DFT results

Task: estimate the RPBE ΔSCF on r2SCAN+rVV10 geometries result for a surface O atom (bonded to Ru, and to Si of the adsorbate; 0.9 Å above the adsorbate-free surface's top heavy atom) beside intact adsorbed SiH2 on Ru(0001), with a quarter layer of O in hcp hollows (2×2) (coverage 0.99 per nm²) (remark: its lab check passed, but had no case like this; a bond of the surface opens).
Answer: E$_{B}$(O 1s) (E$_{F}$ = 0, calibrated to one experimental line) 529.07 eV

Q: What does r2SCAN ΔSCF on r2SCAN+rVV10 geometries give for a surface O atom (bonded to H and 2 Hf; 0.1 Å above the adsorbate-free surface's top heavy atom) beside reacted H2Se (split into HSe (on Hf) and H (on O)) on bare monoclinic HfO2(-111) (coverage 0.76 per nm²) (remark: its lab check passed, but had no case like this; other products may be lower)?
A: The O 1s core ionization energy (relative to the vacuum level of the surface with no adsorbate, calibrated using one experimental peak) is 536.97 eV, the O 1s binding energy shift relative to the substrate peak is 1.49 eV, the initial-state part of BE(O 1s) − BE(substrate O 1s) is 0.32 eV and the O 1s final-state shift vs. the substrate line is 1.17 eV.

Q: What does PBEsol ΔSCF on r2SCAN+rVV10 geometries give for a surface O atom (bonded to 3 Zn, and to Mo of the adsorbate; 0.1 Å above the adsorbate-free surface's top heavy atom) beside intact adsorbed MoO2Cl2 on bare (10-10) facet of hexagonal wurtzite ZnO (adsorbed at a surface density of 0.75 × 10¹⁴ per cm²) (remark: its lab check passed, but had no case like this; partly dissociated, with a bond stretched by over 18%; at best metastable, as a reacted form is lower)?
A: The O 1s core ionization energy (relative to the vacuum level of the surface with no adsorbate, calibrated using one experimental peak) is 536.49 eV and the O 1s binding energy shift relative to the substrate peak is 0.87 eV.

Task: estimate the r2SCAN ΔSCF on r2SCAN+rVV10 geometries result for an O atom (in C3H11AlNO3; bonded to H and O; accepting an H bond from O) of the adsorbed product of the step O-AlH2(NMe3)* + O3 → O-AlH(NMe3)(OOOH)* (earlier: AlH3(NMe3) binds at O-H and loses H as H2) on SiO$_{2}$(101) (α-cristobalite, single SiOH: 4.9 nm⁻²) (adsorbed at a surface density of 0.61 × 10¹⁴ per cm²) (remark: its lab check passed, but had no case like this; the product may have lower forms; less sure, as electrons probably drifted into a level that the hole pulls down).
Answer: O 1s core ionization energy (relative to the vacuum level of the surface with no adsorbate, calibrated using one experimental peak) 540.48 eV, O 1s binding energy shift relative to the substrate peak 2.51 eV and O 1s final-state shift vs. the substrate line -0.02 eV